Calculated properties

transition-state theory on HSE06-D3(BJ)//r²SCAN+rVV10 run on amorphous TiO2 with 4.1 OH per nm², carrying the product of O-H* + MoO2Br2 → O-MoO2Br* + HBr, reaction MoO2Br* + H2 → MoHO2* + HBr, 1.46 nm² cell, gas at 10 Pa (remark: not checked against measurements; one patch of a glass that a learned potential made; the precursor's own reaction is doubtful) finished: log10 of the net turnover frequency in s⁻¹ at 150 °C, neglecting competing reactions = -12.1, log10 of the net turnover frequency in s⁻¹ at 250 °C, neglecting competing reactions = -9.3, log10 of the net turnover frequency in s⁻¹ at 350 °C, neglecting competing reactions = -7.5, log10 of the net turnover frequency in s⁻¹ at 450 °C, neglecting competing reactions = -6.1
transition-state theory on optB88-vdW//r²SCAN+rVV10 run on amorphous SiO2 with 4.1 OH per nm² after the reaction O-H* + Mo(PhEt)2 → O-Mo(PhEt)(PhEt·H)*, reaction Mo(PhEt)(PhEt·H)* + H2 → Mo(PhEt·H)(H2)* + PhEt (with the co-reactant's H-H bond parted), supercell area 1.45 nm², p_gas = 10 Pa (remark: not checked against measurements; a lower path may exist; a structure isn't fully relaxed; one patch of a glass that a learned potential made; the adsorbed product is no minimum; the precursor's own reaction is doubtful; the slab has a lower form) finished: log10 of the net turnover frequency in s⁻¹ at 450 °C, neglecting competing reactions = -8.4
optB88-vdW//r²SCAN+rVV10 run on bare Cu(111) surface, reaction Si(OH)(OtBu)3 → C12H27O4Si* + H* (by O-H scission; Si(OH)(OtBu)3 = tris(tert-butoxy)(hydroxy)silane) at a full inhibitor layer of butanethiol (bound by BuSH → C4H9S* + ½ H2; 6.1 per nm²), less one molecule per cell,, slab cell with a surface area of 1.48 nm² (remark: not checked against measurements; a surface atom is drawn up, over an unknown barrier; from a constrained structure, not a true saddle; the inhibitors move aside, over an unknown barrier) finished: transition-state level, with the zero of energy at the separated reactants = 2.01 eV, ETS − EIS, with the adsorbed state as initial state (IS) = 2.90 eV, change in transition-state energy on inhibition, inhibited minus uninhibited, most favourable site on each surface = 2.22 eV
transition-state theory on ωB97M-V//r²SCAN+rVV10 run on a-HfO2 with an OH site density of 6.7 sites/nm², reaction Hf(NMe2)4 → HfC8H24N4(H)* (in which the surface's O-H bond parts, with what it took from the surface in brackets; Hf(NMe2)4 = tetrakis(dimethylamido)hafnium) at a full inhibitor layer of (dimethylamino)dimethyl(3,3,3-trifluoropropyl)silane (bound by SiMe2(C2H4CF3)(NMe2) + H* → SiC5H10F3* + C2H7N; 1.7 per nm²), less one molecule per cell,, supercell area 1.19 nm², p_gas = 10 Pa (remark: not checked against measurements; a product has no bond to the surface, and might desorb; one patch of a glass that a learned potential made; the product can fall back, so it assumes a further step that takes 1 s; with estimated vibrations) finished: log10 of the net turnover frequency in s⁻¹ at 150 °C, neglecting competing reactions = -8.6, log10 of the net turnover frequency in s⁻¹ at 250 °C, neglecting competing reactions = -10.4, log10 of the net turnover frequency in s⁻¹ at 350 °C, neglecting competing reactions = -12.1
transition-state theory on optB88-vdW//r²SCAN+rVV10 run on bare Co(0001) surface, bis(acetylacetonato)dicarbonylruthenium adsorbed, supercell area 1.47 nm², p_gas = 10 Pa (remark: not checked against measurements; crowded by its periodic images; the adsorbed molecule has a nearly broken bond) finished: log10 of the equilibrium fractional coverage of the molecular (non-dissociated) precursor state at 250 °C, ignoring its reactions = -0.5
r²SCAN+rVV10 run on a-Al2O3 with an OH site density of 7.2 sites/nm², MoCl5 adsorbed on a full inhibitor layer of benzoic acid (bound by PhCOOH + OH* → C7H5O2* + H2O; 4.5 per nm²), less one molecule per cell,, slab cell with a surface area of 1.11 nm² (remark: one patch of a glass that a learned potential made; the slab has a lower form) finished: nearest-neighbour distance from the molecule's Cl to inhibitor C = 3.22 Å, elevation of the precursor's Mo above the highest non-hydrogen atom of the undisturbed layer = 0.7 Å, q_Bader of the adsorbed molecule = -0.08 e
transition-state theory on rev-vdW-DF2//r²SCAN+rVV10 run on hydroxylated monoclinic ZrO2(-111) facet bearing 4.5 bridging OH groups per square nanometer, reaction Ru(acac)2(CO)2 → Ru(acac)2(CO)* + CO (Ru(acac)2(CO)2 = bis(acetylacetonato)dicarbonylruthenium), supercell area 1.33 nm², p_gas = 10 Pa (remark: this method missed its lab check on sticking probabilities; crowded by its periodic images; includes a rearrangement of the surface; the adsorbed molecule has a nearly broken bond; with estimated vibrations) finished: log10 of the net turnover frequency in s⁻¹ at 150 °C, neglecting competing reactions = -17.3, log10 of the net turnover frequency in s⁻¹ at 250 °C, neglecting competing reactions = -13.6, log10 of the net turnover frequency in s⁻¹ at 350 °C, neglecting competing reactions = -12.0, log10 of the net turnover frequency in s⁻¹ at 450 °C, neglecting competing reactions = -10.8
optB88-vdW//r²SCAN+rVV10 run on bare cubic TaN(100), distorted, reaction Ru(dmbd)(CO)3 → RuC9H10O3* (in which its C bonds to the surface's N; Ru(dmbd)(CO)3 = tricarbonyl(2,3-dimethylbutadiene)ruthenium), 1.54 nm² cell (remark: r2SCAN+rVV10 missed its lab check on barriers; a structure isn't fully relaxed; includes a rearrangement of the surface; its electronic state is in doubt; the adsorbed molecule has a nearly broken bond; the ideal slab's distortion is peculiar to this cell) finished: ETS − EIS, with the adsorbed state as initial state (IS) = 1.47 eV